DFT results

In2O3 (Ia-3) with Se on 2.08% of the O sites (9.5×10²⁰ cm⁻³), periodic array of neutral dopants, at the undoped r2SCAN lattice, no spin-orbit coupling / HSE06 on r2SCAN geometries (remark: not checked against measurements) / dopant-induced VB edge shift (host-core reference) 0.004 eV / remaining spectral weight at the top of the valence band 95 % / Se character at the top of the valence band 1.5 % / CBM shift upon doping, with host-core alignment 0.079 eV / unfolded spectral weight of the conduction band minimum 97 % / Se contribution to the conduction band minimum 1.4 %
hydroxyl-covered monoclinic ZrO2(-111) with a bridging OH density of 4.5 × 10¹⁴ cm⁻², O atom (bonded to C; accepting an H bond from O; one of 5 alike) of intact adsorbed dicobalt hexacarbonyl tert-butylacetylene, coverage 0.75 per nm² / r2SCAN ΔSCF on r2SCAN+rVV10 geometries (remark: its lab check passed, but had no case like this; at best metastable, as a reacted form is lower; less sure, as electrons probably drifted into a level that the hole pulls down) / E_B(O 1s) (adsorbate-free surface E_vac = 0, calibrated to one experimental line) 538.86 eV / XPS chemical shift of O 1s from the substrate component 4.20 eV / core-hole screening contribution to the O 1s BE shift relative to the substrate signal 0.88 eV
CaAg2 [Imma], (010) top surface, current along [100], single crystal with fully diffuse surfaces / r2SCAN + a Boltzmann size-effect model (remark: not checked against measurements; its bulk resistivity comes from a calculation that missed its lab check) / square-wire resistivity at 295 K and 5 nm linewidth 23.7 uOhm cm / square-wire resistivity at 295 K and 10 nm linewidth 14.8 uOhm cm / square-wire resistivity at 295 K and 20 nm linewidth 10.2 uOhm cm
yttrium aluminum garnet (Y3Al5O12), Fe_i center, with the pure elements as reservoirs / HSE06 (remark: a lower state may be missing; a hybrid suits this metal reservoir poorly; not checked against measurements) / formation energy (E_F = E_g/2) 2.92 eV / most stable charge state with the Fermi level at midgap 2 e / defect formation energy ΔH_D,q (q = +4, E_F = E_V) -5.30 eV / defect formation energy ΔH_D,q (q = +3, E_F = E_V) -5.29 eV / defect formation energy ΔH_D,q (q = +2, E_F = E_V) -3.37 eV / defect formation energy ΔH_D,q (q = +1, E_F = E_V) 1.11 eV